First-principles data

Sr3Al (P4/mmm) / PET-OMAD-S (machine-learned potential) / B_0: 17 GPa